Computed values

- wet-etch step in which HF and H₃O⁺ in water jointly break the Zr-O bond of the ZrO₂ cluster model Zr(OH)₃-OZr(OH)₃, with 3 extra waters treated explicitly, 1 mol L⁻¹ preassembled etchant, metal first coordinates the incoming group: ωB97M-V/SMD//B3LYP-D4 (remark: this method missed its lab check; includes the metal's uptake of water; the metal may hold too few waters; forms with a further bridge, which can be much lower, were left out) electronic energy change from the separated reactants to the first intermediate (metal bearing a new group other than water, bond still intact) -264.0 kJ mol⁻¹, electronic energy change from the isolated reactants to transition state 2 (2 transfers of hydrogen) -208.7 kJ mol⁻¹, electronic energy of the second intermediate (bond intact, new non-water ligand on the metal) relative to separated reactants -264.2 kJ mol⁻¹, E_elec(TS3, Zr–O cleavage) − ΣE_elec(isolated reactants) -205.3 kJ mol⁻¹
- aqueous cleavage of the In-O bond of In(OH)2(H2O)-OZn(OH)(H2O)2 (a cluster model of an oxide of In, Ga, Zn or Sn, such as IGZO or ITO) by F⁻, 3 additional explicit waters, etchant concentration 1 mol/L, via initial coordination of the entering group to the metal: ωB97M-V/SMD//B3LYP-D4 (remark: this method missed its lab check; includes the metal's uptake of water; the metal may hold too few waters; forms with a further bridge, which can be much lower, were left out) electronic energy change from the separated reactants to the first intermediate (metal bearing a new group other than water, bond still intact) -84.2 kJ mol⁻¹, electronic energy change from the isolated reactants to transition state 2 (2 transfers of hydrogen) -37.3 kJ mol⁻¹, electronic energy of the second intermediate (bond intact, new non-water ligand on the metal) relative to separated reactants -56.8 kJ mol⁻¹, E_elec(TS3, In–O cleavage) − ΣE_elec(isolated reactants) -47.5 kJ mol⁻¹
- H₃PO₄-induced splitting of the Si–N bond in a water-solvated silicon nitride cluster (Si(OH)₃-NHSi(OH)₃), microsolvated by 3 extra waters, 1 mol/L etchant, associative route: ωB97M-V/SMD//B3LYP-D4 (remark: this method missed its lab check) electronic energy of formation of the first intermediate (adduct) from the isolated reactants -72.4 kJ mol⁻¹, electronic energy change from the isolated reactants to transition state 2 (hydrogen transfer) -60.6 kJ mol⁻¹, electronic energy of the addition intermediate Int2 relative to the separated-reactant asymptote -69.0 kJ mol⁻¹, ΔEel(TS3, Si–N cleavage + H transfer) vs. separated reactants -50.4 kJ mol⁻¹